First-principles data

GGA-PBEsol predicts that K2NiF4 (I4/mmm) (remark: not the ground state) has a net magnetic moment μ of 0.3 μ_B/atom.